r²SCAN+D3(BJ)+SOC predicts that a neutral vacant N site (next to 3 Nb and 3 Zr) in ordered Hf$_{0.5}$Zr$_{0.5}$NbN$_{2}$ (space group P$\bar{6}$m2) (32-atom supercell, elemental reference states) (remark: doubtful: it includes the strain energy of another functional's geometry) has an E$_{f}$ of 3.42 eV.
DFT-HSE06 gives a neutral Te-on-P antisite in La$_{4}$GePTe$_{2}$ (space group P2/m) (32-atom supercell, elemental reference states) (remark: doubtful: it includes the strain energy of another functional's geometry) an E$_{f}$ of -0.06 eV.
DFT (LDA) gives a neutral N interstitial in Ti4N (space group Cmmm) (30-atom cell, Ti-rich) (remark: doubtful: it includes the strain energy of another functional's geometry) an E$_{f}$ of -0.62 eV.
DFT-HSE06 gives a neutral As vacancy (site 3 of 4) in In5Al2As7 (space group I-4m2) (28-atom cell, from the pure elements) (remark: doubtful: it includes the strain energy of another functional's geometry) an E$_{f}$ of 3.37 eV.
DFT-HSE06 gives a neutral vacant Ni site (11-fold site) in TiNi$_{5}$Si (space group P4/mmm) (28-atom supercell, elemental reference states) (remark: doubtful: it includes the strain energy of another functional's geometry) an E$_{f}$ of 1.89 eV.
r²SCAN+D3(BJ) predicts that a neutral vacant Bi site (6-fold site) in ikunolite (Bi$_{4}$S$_{3}$) (28-atom supercell, Bi-rich conditions) has an E$_{f}$ of 1.14 eV.
DFT-HSE06 gives a neutral vanadium-on-Ga antisite (site 1 of 2) in V$_{12}$Ga$_{3}$Sn (space group Pmmm) (32-atom supercell, elemental reference states) (remark: doubtful: it includes the strain energy of another functional's geometry) an E$_{f}$ of 0.44 eV.
PET-OMAD-S (machine-learned potential) predicts that a neutral vacant In site (6-fold site) in MgIn$_{5}$Se$_{8}$ (space group I$\bar{4}$m2) (28-atom supercell, elemental reference states) has an E$_{f}$ of 2.06 eV.
HSE06+D3(BJ) predicts that a neutral S-on-Sn antisite in PdSnS$_{4}$ (space group C2/m) (36-atom supercell, elemental reference states) (remark: doubtful: it includes the strain energy of another functional's geometry) has an E$_{f}$ of 3.66 eV.
OFR2 predicts that neutral C in an interstitial position in Zr$_{4}$N$_{3}$ (space group I4/mmm) (35-atom supercell, N-rich conditions) (remark: doubtful: it includes the strain energy of another functional's geometry) has an E$_{f}$ of -2.73 eV.
MACE-MPA-0 (machine-learned potential) predicts that a neutral Ge-on-Ni antisite (next to 4 Ge and 8 Ni) in FeNi$_{6}$Ge (space group P4/mmm) (32-atom supercell, elemental reference states) has an E$_{f}$ of 0.73 eV.
DFT-HSE06 gives a neutral Fe-on-Cu antisite in Ba3Cu2Fe2O5Se2 (space group I4/mmm) (28-atom cell, from the pure elements) (remark: not the ground state; doubtful: it includes the strain energy of another functional's geometry) an E$_{f}$ of 0.44 eV.
MACE-MPA-0 (machine-learned potential) gives a neutral vacant Mo site (next to 6 Ge and 4 Si) in WMo$_{2}$Ge$_{3}$Si$_{3}$ (space group Cm) (27-atom supercell, elemental reference states) an E$_{f}$ of 2.33 eV.
DFT-PBEsol gives a neutral vacant Ta site in Ti$_{5}$TaIn$_{4}$ (space group P4/mmm) (40-atom supercell, elemental reference states) an E$_{f}$ of 2.15 eV.
TM predicts that a neutral Ga-on-Zr antisite (9-fold site) in Zr$_{2}$Cu$_{2}$Ga$_{3}$ (space group P2$_{1}$/m) (28-atom supercell, elemental reference states) (remark: doubtful: it includes the strain energy of another functional's geometry) has an E$_{f}$ of 3.01 eV.
DFT-PBEsol predicts that a neutral vacant La site (next to 4 Bi and 8 La) in La$_{6}$SnBi (space group P4/mmm) (32-atom supercell, elemental reference states) has an E$_{f}$ of 1.17 eV.
DFT-r2SCAN predicts that a neutral vacant C site in Sn$_{3}$Ge$_{4}$C (space group P3m1) (32-atom supercell, elemental reference states) (remark: doubtful) has an E$_{f}$ of -2.07 eV.
OFR2 predicts that a neutral Al-on-Hf antisite (6-fold site) in Hf$_{2}$Al$_{2}$Si$_{2}$C$_{5}$ (space group R3m) (44-atom supercell, elemental reference states) (remark: doubtful: it includes the strain energy of another functional's geometry) has an E$_{f}$ of 3.03 eV.
DFT-HSE06 predicts that a neutral vacant Na site in a sheet of disodium hexachloropalladate (36-atom supercell, elemental reference states) (remark: doubtful: it includes the strain energy of another functional's geometry) has an E$_{f}$ of 5.65 eV.
optB88-vdW predicts that a neutral Sn self-interstitial in Pd$_{3}$NiSn$_{6}$ (space group P2$_{1}$/c) (40-atom supercell, elemental reference states) (remark: doubtful: it includes the strain energy of another functional's geometry) has an E$_{f}$ of 2.08 eV.
DFT-r2SCAN gives a neutral Pd-on-Sn antisite (6-fold site) in PdAu$_{3}$In$_{3}$Sn$_{3}$ (space group P3m1) (30-atom supercell, elemental reference states) an E$_{f}$ of 0.31 eV.
rVV10 predicts that a neutral vacant Bi site (site 1 of 2) in Bi$_{2}$SbSe$_{3}$ (space group P$\bar{3}$m1) (36-atom supercell, elemental reference states) has an E$_{f}$ of 2.45 eV.
MS-B86bl predicts that a neutral La-on-Al antisite (site 1 of 3) in La$_{2}$AgCu$_{3}$Al$_{4}$ (space group P$\bar{4}$m2) (30-atom supercell, elemental reference states) (remark: doubtful: it includes the strain energy of another functional's geometry) has an E$_{f}$ of 1.65 eV.
DFT-HSE06 predicts that a neutral vacant Se site (4-fold site) in germanium(II) selenide (space group Cm) (30-atom supercell, Ge-rich conditions) (remark: doubtful: it includes the strain energy of another functional's geometry) has an E$_{f}$ of 1.66 eV.